Relaxed structures from a DFT study of the aqueous equilibrium [Fe(C3H2O4)(H2O)4] ⇌ [Fe(C3H2O4)(OH)(H2O)3]⁻ + H⁺; ligand, in any protonation state: malonate

They can include metastable forms and fragments. Learned potentials proposed many of the starting structures.

A dissolved species (3 C, 1 Fe, 7 H and 7 O atoms, charge -1, quintet), relaxed in B3LYP-D4 in a continuum of water:
18
pbc="F F F"
Fe -0.877 -0.322 0.139
O 0.5 -0.157 -1.383
C 1.769 -0.025 -1.238
O 2.542 0.215 -2.185
C 2.344 -0.198 0.169
C 1.757 0.754 1.219
O 0.486 0.795 1.338
O 2.542 1.429 1.918
H 3.434 -0.094 0.141
H 2.098 -1.223 0.496
O -2.113 1.448 0.267
O -1.345 -1.801 1.284
O -2.283 -0.963 -1.482
H -2.01 1.999 1.059
H -3.068 1.379 0.111
H -0.875 -1.81 2.13
H -3.047 -0.383 -1.634
H -1.853 -1.044 -2.349

A dissolved species (3 C, 1 Fe, 11 H and 9 O atoms, charge -1, quintet), relaxed in B3LYP-D4 in a continuum of water:
24
pbc="F F F"
Fe -1.43 -0.06 -0.48
O 0.278 0.566 0.597
C 1.432 0.856 0.14
O 1.629 1.405 -0.976
C 2.622 0.459 0.988
C 3.004 -1.028 0.823
O 2.313 -1.759 0.052
O 4.001 -1.423 1.476
H 3.503 1.063 0.728
H 2.397 0.623 2.053
O -2.496 1.662 0.541
O -2.995 -0.7 -1.463
O -0.022 -1.656 -1.249
O -0.744 1.326 -2.126
O -1.897 -1.36 1.289
H -2.9 1.431 1.393
H -1.184 2.189 -2.091
H 0.842 -1.658 -0.75
H -3.015 -0.427 -2.39
H -1.167 -1.957 1.519
H -0.384 -2.547 -1.139
H -1.885 2.388 0.749
H 0.188 1.484 -1.792
H -2.09 -0.877 2.108

A dissolved species (3 C, 1 Fe, 9 H and 8 O atoms, charge -1, quintet), relaxed in B3LYP-D4 in a continuum of water:
21
pbc="F F F"
Fe 0.796 -1.479 -0.394
O 0.17 0.27 -1.287
C -0.999 0.762 -1.105
O -2.057 0.102 -1.237
C -1.05 2.214 -0.673
C -0.426 2.503 0.708
O 0.042 1.544 1.403
O -0.421 3.701 1.073
H -0.494 2.819 -1.407
H -2.087 2.58 -0.659
O 2.27 -0.007 0.571
O 1.971 -2.962 -0.592
O -1.025 -2.389 -1.323
O -0.422 -1.079 1.388
H 1.644 0.683 0.888
H 2.686 -0.356 1.375
H 2.887 -2.812 -0.319
H -1.502 -2.992 -0.732
H -1.582 -1.565 -1.369
H -0.351 -0.087 1.486
H -0.05 -1.449 2.203

A dissolved species (3 C, 1 Fe, 5 H and 6 O atoms, charge -1, quintet), relaxed in B3LYP-D4 in a continuum of water:
15
pbc="F F F"
Fe -1.007 -0.715 0.316
O 0.542 -0.214 1.477
C 1.367 0.759 1.287
O 2.394 0.914 1.968
C 1.027 1.781 0.201
C 0.709 1.218 -1.19
O -0.145 0.265 -1.275
O 1.267 1.726 -2.181
H 0.115 2.306 0.54
H 1.834 2.516 0.123
O -2.868 -0.746 0.679
O -0.435 -2.637 -0.455
H -3.441 -0.958 -0.072
H -0.579 -2.784 -1.404
H -0.779 -3.43 -0.013

A dissolved species (3 C, 1 Fe, 11 H and 9 O atoms, charge -1, quintet), relaxed in B3LYP-D4 in a continuum of water:
24
pbc="F F F"
Fe -1.137 -0.261 -0.712
O 0.257 -0.878 0.753
C 1.518 -0.834 0.563
O 2.109 -1.493 -0.326
C 2.33 0.077 1.479
C 1.504 1.222 2.07
O 0.93 2.011 1.242
O 1.429 1.342 3.313
H 3.171 0.493 0.903
H 2.754 -0.542 2.284
O -1.722 1.216 0.932
O -2.448 0.265 -2.055
O -0.053 -1.862 -1.938
O -2.489 -1.837 0.121
O 0.377 1.324 -1.267
H -2.274 1.939 0.596
H -0.862 1.637 1.169
H -2.198 1.051 -2.561
H 0.822 -1.873 -1.469
H 0.142 -1.572 -2.842
H -2.673 -2.561 -0.499
H -3.362 -1.516 0.397
H 0.728 1.642 -0.387
H 1.146 1.011 -1.766

A dissolved species (3 C, 1 Fe, 7 H and 7 O atoms, charge -1, quintet), relaxed in B3LYP-D4 in a continuum of water:
18
pbc="F F F"
Fe -0.934 -0.05 -0.084
O 0.539 -0.557 1.262
C 1.718 -0.052 1.308
O 2.62 -0.492 2.047
C 2.004 1.163 0.423
C 1.771 0.927 -1.075
O 0.639 0.456 -1.433
O 2.686 1.219 -1.875
H 3.029 1.512 0.589
H 1.307 1.961 0.732
O -2.302 -1.156 1.302
O -2.086 1.493 -0.183
O -1.345 -1.656 -1.471
H -1.878 -1.408 2.138
H -2.677 -1.982 0.955
H -1.755 2.197 -0.759
H -2.224 -2.067 -1.476
H -1.112 -1.51 -2.401

A dissolved species (3 C, 1 Fe, 5 H and 6 O atoms, charge -1, quintet), relaxed in B3LYP-D4 in a continuum of water:
15
pbc="F F F"
Fe 0.689 0.67 -0.837
O -0.39 0.852 0.908
C -0.669 -0.107 1.712
O -1.378 0.037 2.727
C -0.07 -1.489 1.424
C -0.229 -2.013 -0.004
O 0.162 -1.254 -0.97
O -0.692 -3.151 -0.186
H 1.016 -1.401 1.608
H -0.476 -2.22 2.131
O 2.345 1.525 -1.185
O -0.835 1.683 -1.963
H 2.398 2.459 -0.935
H -1.231 2.469 -1.552
H -0.637 1.939 -2.878

A dissolved species (3 C, 1 Fe, 11 H and 9 O atoms, charge -1, quintet), relaxed in B3LYP-D4 in a continuum of water:
24
pbc="F F F"
Fe -1.054 -0.62 -0.55
O 0.365 -0.577 0.999
C 1.623 -0.499 0.799
O 2.286 -1.38 0.202
C 2.338 0.744 1.324
C 1.395 1.926 1.557
O 0.741 2.355 0.544
O 1.304 2.417 2.704
H 3.113 1.031 0.596
H 2.849 0.471 2.26
O -1.813 1.242 0.538
O -2.332 -0.632 -2.019
O 0.182 -2.445 -1.184
O -2.303 -1.934 0.74
O 0.417 0.803 -1.598
H -2.412 1.757 -0.024
H -0.997 1.791 0.615
H -2.071 -0.098 -2.783
H 1.044 -2.23 -0.743
H 0.374 -2.451 -2.134
H -2.43 -2.834 0.401
H -3.197 -1.605 0.924
H -0.039 1.302 -2.291
H 0.618 1.467 -0.878

A dissolved species (3 C, 1 Fe, 7 H and 7 O atoms, charge -1, quintet), relaxed in B3LYP-D4 in a continuum of water:
18
pbc="F F F"
Fe -0.88 -0.318 0.135
O 0.503 -0.152 -1.383
C 1.771 -0.021 -1.234
O 2.547 0.216 -2.179
C 2.342 -0.193 0.175
C 1.751 0.761 1.221
O 0.48 0.803 1.334
O 2.533 1.436 1.924
H 3.432 -0.089 0.15
H 2.094 -1.218 0.503
O -2.126 1.445 0.266
O -1.346 -1.795 1.283
O -2.3 -0.953 -1.476
H -2.011 2.004 1.051
H -3.084 1.364 0.133
H -0.863 -1.811 2.121
H -2.98 -0.302 -1.712
H -1.865 -1.177 -2.314

A dissolved species with 12 outer waters (3 C, 1 Fe, 31 H and 19 O atoms, charge -1, quintet), relaxed in B3LYP-D4 in a continuum of water:
54
pbc="F F F"
Fe -0.359 0.628 -0.013
O 0.887 0.493 -1.689
C 2.068 0.015 -1.64
O 2.662 -0.416 -2.658
C 2.769 -0.088 -0.289
C 2.555 1.064 0.691
O 1.363 1.49 0.871
O 3.549 1.513 1.302
H 3.84 -0.255 -0.44
H 2.359 -0.991 0.197
O -1.525 2.259 0.777
O -0.682 -0.984 1.023
O -1.948 0.514 -1.478
H -1.314 2.578 1.668
H -2.476 1.988 0.779
H -0.051 -1.117 1.758
H -2.828 0.554 -1.053
H -1.907 -0.28 -2.062
O 1.084 -1.038 3.282
H 0.5 -0.351 3.688
H 1.017 -1.805 3.871
O -1.108 -3.035 -0.629
H -0.891 -2.286 -0.002
H -1.169 -2.608 -1.511
O -3.907 1.023 0.434
H -4.825 1.302 0.562
H -3.773 0.2 0.986
O 5.192 -1.481 -2.618
H 4.283 -1.094 -2.624
H 5.353 -1.743 -3.537
O -0.049 1.715 -3.972
H 0.265 1.312 -3.127
H -1.006 1.806 -3.853
O -3.216 -1.163 1.8
H -3.511 -1.949 1.289
H -2.242 -1.089 1.564
O 0.716 -0.95 -4.595
H 1.456 -0.841 -3.951
H 0.387 -0.032 -4.684
O -3.688 -3.414 0.167
H -4.261 -3.201 -0.584
H -2.761 -3.322 -0.184
O -1.443 -1.675 -3.058
H -2.108 -2.053 -3.653
H -0.656 -1.472 -3.629
O 0.646 3.028 2.956
H 1.509 3.186 3.397
H 0.923 2.516 2.152
O 3.387 3.064 3.56
H 3.445 2.498 2.748
H 3.663 2.485 4.286
O -0.583 0.946 4.206
H -0.172 1.743 3.778
H -1.421 0.814 3.738

A dissolved species with 12 outer waters (3 C, 1 Fe, 31 H and 19 O atoms, charge -1, quintet), relaxed in B3LYP-D4 in a continuum of water:
54
pbc="F F F"
Fe -0.548 -1.099 -0.141
O 0.918 -0.895 -1.548
C 2.136 -0.546 -1.422
O 2.874 -0.312 -2.408
C 2.732 -0.447 -0.02
C 1.912 0.389 0.957
O 0.703 0.058 1.164
O 2.462 1.362 1.531
H 3.757 -0.07 -0.076
H 2.756 -1.475 0.38
O -1.858 0.6 -0.274
O -1.155 -2.434 1.152
O -1.788 -1.979 -1.78
H -1.885 1.21 0.511
H -2.777 0.273 -0.427
H -0.662 -2.447 1.985
H -2.71 -1.703 -1.593
H -1.564 -1.54 -2.638
O -4.105 -0.851 -0.71
H -5.023 -0.65 -0.945
H -4.13 -1.371 0.14
O 0.722 2.2 4.99
H 0.758 2.724 4.15
H 0.178 2.726 5.594
O -3.757 -2.219 1.576
H -2.763 -2.325 1.456
H -4.111 -3.12 1.558
O -0.72 0.291 3.509
H -0.116 0.176 2.739
H -0.224 0.871 4.129
O 0.776 3.324 2.48
H -0.124 3.058 2.2
H 1.366 2.617 2.12
O 1.593 -0.763 -4.853
H 0.639 -0.723 -4.629
H 2.047 -0.605 -3.994
O 5.465 0.576 -2.234
H 4.534 0.247 -2.279
H 5.834 0.381 -3.108
O -1.126 -0.568 -4.051
H -1.119 0.326 -3.618
H -1.805 -0.52 -4.74
O -1.803 2.189 1.905
H -2.635 2.596 2.19
H -1.576 1.51 2.594
O -0.979 1.742 -2.63
H -1.581 2.457 -2.884
H -1.315 1.417 -1.761
O -1.481 -4.861 0.045
H -1.751 -4.655 -0.862
H -1.341 -3.968 0.465
O 5.034 2.185 1.066
H 5.224 2.774 1.81
H 4.112 1.869 1.228

A dissolved species with 12 outer waters (3 C, 1 Fe, 33 H and 20 O atoms, charge -1, quintet), relaxed in B3LYP-D4 in a continuum of water:
57
pbc="F F F"
Fe -0.39 -0.283 0.584
O 0.915 -1.816 0.083
C 2.173 -1.78 -0.078
O 2.813 -2.723 -0.613
C 2.957 -0.571 0.419
C 2.461 0.787 -0.078
O 1.215 1.033 -0.018
O 3.312 1.61 -0.49
H 2.855 -0.555 1.517
H 4.018 -0.686 0.176
O -1.159 -0.26 -1.549
O -1.632 1.275 1.026
O 0.388 -0.279 2.685
O -1.927 -1.85 1.142
H -2.141 -0.351 -1.566
H -0.969 0.649 -1.873
H -1.655 1.877 0.266
H -0.1 -0.933 3.235
H 0.204 0.612 3.053
H -2.745 -1.329 1.311
H -2.169 -2.444 0.382
O 1.095 4.463 -2.854
H 1.632 4.449 -2.016
H 0.659 5.329 -2.859
O 1.344 -4.373 -2.161
H 1.88 -3.818 -1.534
H 0.998 -5.099 -1.619
O -2.809 -3.237 -1.033
H -3.362 -2.456 -1.246
H -2.08 -3.181 -1.699
O -0.305 2.423 2.926
H -0.9 2.723 3.629
H -0.902 2.039 2.195
O -3.896 -0.679 -1.389
H -4.551 -0.271 -1.975
H -4.088 -0.347 -0.478
O 2.512 4.222 -0.551
H 2.782 3.269 -0.545
H 1.894 4.314 0.21
O -1.008 -2.453 3.651
H -1.426 -2.394 2.759
H -1.737 -2.345 4.279
O -0.409 2.394 -1.728
H 0.017 3.115 -2.241
H 0.293 2.077 -1.113
O 5.507 -2.7 -1.105
H 4.536 -2.696 -0.92
H 5.659 -3.518 -1.6
O -0.789 -2.748 -2.85
H 0.003 -3.274 -2.586
H -0.684 -1.86 -2.45
O -3.898 0.065 1.213
H -4.518 0.438 1.856
H -3.071 0.659 1.196
O 0.784 4.585 1.612
H 0.013 5.095 1.321
H 0.403 3.806 2.09

A dissolved species with 12 outer waters (3 C, 1 Fe, 33 H and 20 O atoms, charge -1, quintet), relaxed in B3LYP-D4 in a continuum of water:
57
pbc="F F F"
Fe -0.38 0.214 0.514
O 1.205 -0.893 -0.357
C 2.457 -0.67 -0.29
O 3.317 -1.459 -0.753
C 2.949 0.598 0.403
C 2.172 1.864 0.048
O 0.932 1.901 0.281
O 2.809 2.833 -0.455
H 2.816 0.428 1.485
H 4.016 0.732 0.204
O -1.056 0.592 -1.55
O -1.885 1.247 1.384
O 0.537 -0.35 2.492
O -1.711 -1.638 0.657
H -1.905 0.165 -1.812
H -1.149 1.555 -1.747
H -1.841 2.201 1.23
H -0.1 -0.936 2.972
H 0.669 0.418 3.068
H -2.613 -1.241 0.618
H -1.693 -2.25 -0.119
O -1.873 -3.08 -1.658
H -0.987 -2.918 -2.086
H -2.035 -4.034 -1.704
O 0.485 -2.311 -2.625
H 1.219 -2.965 -2.626
H 0.705 -1.752 -1.843
O -1.491 -1.934 3.43
H -1.646 -2.053 2.467
H -2.022 -1.133 3.649
O -3.411 -0.775 -2.126
H -2.991 -1.657 -2.028
H -3.775 -0.578 -1.234
O -2.814 0.482 3.692
H -2.422 0.862 2.835
H -2.595 1.105 4.4
O 5.447 2.716 -1.162
H 5.638 3.602 -1.5
H 4.494 2.751 -0.895
O 6.032 -1.056 -0.686
H 5.052 -1.183 -0.69
H 6.393 -1.952 -0.619
O 2.8 -3.78 -2.092
H 3.481 -3.839 -2.778
H 3.014 -2.954 -1.587
O 1.16 4.574 -1.72
H 1.061 5.361 -1.164
H 1.767 3.973 -1.21
O -4.003 -0.06 0.483
H -4.578 -0.213 1.264
H -3.284 0.562 0.802
O -1.25 3.287 -2.002
H -1.563 3.513 -2.89
H -0.382 3.756 -1.908
O -5.311 -0.333 2.956
H -4.45 -0.037 3.344
H -5.409 -1.256 3.236
